DFT results

We ran r2SCAN meta-GGA on a neutral gallium-on-platinum antisite (Ga$_\text{Pt}$) in Ba-Pt-Ga compound BaPtGa$_{3}$ (No. 107) (25-atom cell, from the pure elements) and found that its ΔE$_{f}$ is 0.96 eV.
We ran SevenNet-0 (machine-learned potential) on a neutral aluminum monovacancy (V$_\text{Al}$) (5-fold site) in La-Pd-In-Al compound La$_{2}$Pd$_{4}$InAl$_{3}$ (No. 21) (30-atom cell, from the pure elements) (remark: doubtful: it relaxed to a cell whose proportions differ from the given one's by over 8%) and found that its ΔE$_{f}$ is 1.55 eV.
When a neutral gallium monovacancy (V$_\text{Ga}$) (site 2 of 7) in AlGa$_{7}$As$_{7}$Sb (No. 160) (48-atom cell, from the pure elements) is calculated with BEEF-vdW (remark: doubtful: it includes the strain energy of another functional's geometry), the ΔE$_{f}$ is 0.69 eV.
When a neutral O vacancy (site 6 of 6) in Lu4Zr3O12 (P-1) (38-atom cell, from the pure elements) is calculated with r2SCAN meta-GGA, the ΔE$_{f}$ is 6.85 eV.
We ran vdW-DF3-opt2 on a neutral tungsten monovacancy (V$_\text{W}$) (10-fold site) in W$_{2}$NbS$_{3}$Te$_{3}$ (No. 8) (27-atom cell, from the pure elements) (remark: doubtful: it includes the strain energy of another functional's geometry) and found that its ΔE$_{f}$ is 3.08 eV.
We ran GGA-PBEsol on a neutral P vacancy (site 3 of 5) in In7GaP5As3 (P3m1) (48-atom cell, from the pure elements) (remark: doubtful) and found that its ΔE$_{f}$ is 2.33 eV.
We ran DFT-LDA on a neutral Cr-on-Li antisite in a sheet of LiCrBr4 (36-atom cell, from the pure elements) (remark: doubtful: it includes the strain energy of another functional's geometry) and found that its ΔE$_{f}$ is 2.68 eV.
When a neutral germanium-on-tellurium antisite (Ge$_\text{Te}$) (site 2 of 3) in SnGeSeTe (No. 156) (48-atom cell, from the pure elements) is calculated with GGA-PBEsol (remark: doubtful), the ΔE$_{f}$ is 1.16 eV.
When a neutral mercury interstitial (Hg$_\text{i}$) in magnesium cadmium mercury telluride MgCd$_{6}$HgTe$_{8}$ (No. 1) (32-atom cell, from the pure elements) is calculated with PET-OMAD-S (machine-learned potential), the ΔE$_{f}$ is 1.15 eV.
When a neutral aluminum monovacancy (V$_\text{Al}$) (14-fold site) in Zr-Cu-Al compound ZrCu$_{4}$Al$_{8}$ (No. 71) (26-atom cell, from the pure elements) is calculated with HSE06 hybrid DFT (remark: doubtful: it includes the strain energy of another functional's geometry), the ΔE$_{f}$ is 0.55 eV.
We ran MACE-MPA-0 (machine-learned potential) on a neutral nitrogen interstitial defect (N$_\text{i}$) in Nb-Mo-Co compound Nb$_{3}$MoCo$_{8}$ (No. 156) (36-atom cell, from the pure elements) and found that its ΔE$_{f}$ is 0.15 eV.
When a neutral arsenic-on-bismuth antisite (As$_\text{Bi}$) in Rh$_{2}$AsBi (No. 14) (32-atom cell, from the pure elements) is calculated with rev-vdW-DF2 (remark: doubtful: it includes the strain energy of another functional's geometry), the ΔE$_{f}$ is -0.47 eV.
We ran HSE06 hybrid DFT on a neutral Ru vacancy in Ru2PtAl3 (Cmmm) (24-atom cell, from the pure elements) (remark: doubtful: it includes the strain energy of another functional's geometry) and found that its ΔE$_{f}$ is 2.73 eV.
We ran r2SCAN meta-GGA on a neutral palladium monovacancy (V$_\text{Pd}$) (next to 6 Ag, 2 Mg and 4 Pd) in Mg-Pd-Ag compound MgPd$_{6}$Ag$_{5}$ (No. 12) (36-atom cell, from the pure elements) and found that its ΔE$_{f}$ is 1.16 eV.
When a neutral nitrogen monovacancy (V$_\text{N}$) (2-fold site) in BaN$_{3}$Cl (No. 11) (30-atom cell, from the pure elements) is calculated with HSE06 hybrid DFT, the ΔE$_{f}$ is 0.50 eV.
We ran SevenNet-0 (machine-learned potential) on a neutral In vacancy (site 7 of 7) in In7AsSb6 (R3m) (42-atom cell, from the pure elements) and found that its ΔE$_{f}$ is 1.54 eV.
We ran GGA-PBEsol on a neutral iron-on-zinc antisite (Fe$_\text{Zn}$) in Ti-Fe-Zn compound TiFe$_{4}$Zn (No. 216) (24-atom cell, from the pure elements) (remark: doubtful) and found that its ΔE$_{f}$ is 0.30 eV.
We ran MS1 on a neutral oxygen interstitial defect (O$_\text{i}$) in nickel boride Ni$_{2}$B (No. 62) (24-atom cell, Ni-rich) (remark: doubtful: it includes the strain energy of another functional's geometry) and found that its ΔE$_{f}$ is 0.97 eV.
We ran GGA-PBEsol on a neutral oxygen monovacancy (V$_\text{O}$) (site 2 of 3) in yttrium zirconium oxide Y$_{2}$ZrO$_{5}$ (No. 15) (32-atom cell, from the pure elements) and found that its ΔE$_{f}$ is 6.68 eV.
We ran MACE-MPA-0 (machine-learned potential) on a neutral bismuth monovacancy (V$_\text{Bi}$) (6-fold site) in Li-Ba-Bi compound Li$_{4}$Ba$_{3}$Bi$_{4}$ (No. 12) (33-atom cell, from the pure elements) and found that its ΔE$_{f}$ is 2.39 eV.
We ran r2SCAN meta-GGA on a neutral hydrogen interstitial defect (H$_\text{i}$) in scandium silicide Sc$_{3}$Si$_{5}$ (No. 1) (32-atom cell, Si-rich) and found that its ΔE$_{f}$ is 0.32 eV.
We ran GGA-PBEsol on a neutral Ir-on-Al antisite in V6IrAl (Pm-3) (32-atom cell, from the pure elements) and found that its ΔE$_{f}$ is -0.99 eV.
When a neutral S vacancy (next to 4 Zn) in CdZn4S2Te3 (Cm) (30-atom cell, from the pure elements) is calculated with HSE06 hybrid DFT (remark: doubtful: it includes the strain energy of another functional's geometry), the ΔE$_{f}$ is 3.14 eV.
We ran GGA-PBEsol on a neutral copper monovacancy (V$_\text{Cu}$) (site 1 of 5) in copper silicide Cu$_{5}$Si (No. 8) (36-atom cell, Cu-rich) and found that its ΔE$_{f}$ is 0.80 eV.